Calculated properties

CdMg<sub>3</sub>Te<sub>4</sub> (space group P-43m), Fe dopant on a Mg site, alloy with ordered site occupancies; r2SCAN+rVV10 with HSE06 band edges (remark: this method missed its lab check on levels); E<sub>ZPL</sub> (electron capture, initial charge +1): 1.92 eV; d<sub>FC</sub> (electron capture, initial charge state +1): 0.21 eV; mean phonon energy ħω for electron capture at q = +1: 25 meV; lower bound on the Huang–Rhys factor S for electron capture in charge state +1: 8.4; classical NMP barrier (e⁻ capture, initial charge state +1): 3.53 eV; full width at half maximum of the emission band at 300 K for electron capture at charge +1: 0.25 eV
GaAl3P4 (space group P-43m), interstitial Co, an ordered alloy; hybrid DFT (HSE06) (remark: a lower state may be missing; this method missed its lab check on levels); zero-phonon line energy E<sub>ZPL</sub> for capture of a hole by the defect with charge 0: 2.08 eV; structural relaxation energy after a defect of charge 0 captures a hole: 0.41 eV; photoluminescence peak energy for radiative recombination of a valence-band hole with the defect in charge state 0: 1.67 eV; emission FWHM at 300 K for hole capture in charge state 0: 0.35 eV
cubic Y<sub>2</sub>O<sub>3</sub>, Ni at an interstitial site; r2SCAN with HSE06 band edges (remark: a lower state may be missing); E<sub>ZPL</sub> (electron capture, initial charge +2): 2.91 eV; d<sub>FC</sub> (electron capture, initial charge state +2): 1.47 eV; full width at half maximum of the emission band at 300 K for electron capture at charge +2: 0.73 eV
zinc-blende AlAs (space group F-43m), interstitial Mn; r2SCAN with HSE06 band edges (remark: a lower state may be missing); zero-phonon line energy E<sub>ZPL</sub> for capture of a hole by the defect with charge +1: 1.33 eV; structural relaxation energy after a defect of charge +1 captures a hole: 0.41 eV; ⟨ħω⟩ (h⁺ capture, initial q = +1): 32 meV; lower-bound Huang-Rhys factor for capture of a hole by the defect with charge +1: 13.0; classical hole capture barrier (q = +1): 0.52 eV; emission FWHM at 300 K for hole capture in charge state +1: 0.36 eV